DFT results

Compound; System; Method; Remark; ΔE_ads (negative means binding) [eV]
AlF3 on hydroxylated α-cristobalite SiO2(101) with 4.9 Q3 silanols per nm²; non-dissociative adsorption, θ = 0.61 nm⁻²; r2SCAN+rVV10; "this method missed its lab check; counts from the monomer, though the vapour can be largely dimers"; -1.97
adsorption system of NH3 on hydroxylated HfO2(-111) (monoclinic phase), 2.3 terminal and 2.3 bridging OH nm^-2; non-dissociative adsorption, θ = 0.76 nm⁻²; HSE06-D3//r2SCAN+rVV10; not checked against measurements; -1.44
AlMeCl2 adsorbed on fluorinated α-Al2O3(0001), with 15.3 bridging F per nm²; non-dissociative adsorption, θ = 0.73 nm⁻²; ωB97M-V//r2SCAN+rVV10; "not checked against measurements; counts from the monomer, though the vapour can be largely dimers"; -0.45
ZrCp(NMe2)3 adsorbed on bare anatase TiO2(101); non-dissociative adsorption, θ = 0.52 nm⁻²; rev-vdW-DF2//r2SCAN+rVV10; not checked against measurements; -1.24